r2SCAN+rVV10 gives a C atom (in C5H7O2; bonded to O and 2 C; one of 2 alike) of reacted acetylacetone (enol) (split into C5H7O2 (on La) and H (on O)) on clean hexagonal La$_2$O$_3$(0001) (at a coverage of 0.83/nm²) (remark: other products may be lower) a bond length C-O of 1.27 Å, a shortest bond length C-C of 1.41 Å, a longest bond length C-C of 1.50 Å and a height above the adsorbate-free surface's top heavy atom of 2.2 Å.
r2SCAN+rVV10 gives a C atom (bonded to O and 2 C, and to C of the surface; one of 2 alike) of intact adsorbed acetylacetone (enol) on clean, symmetrically dimerized (2×1) diamond(100) surface (at a coverage of 0.99/nm²) (remark: at best metastable, as a reacted form is lower) a bond length C-O of 1.41 Å, a shortest bond length C-C of 1.51 Å, a longest bond length C-C of 1.57 Å, a bond length C-C (to the surface) of 1.57 Å and a height above the adsorbate-free surface's top heavy atom of 1.6 Å.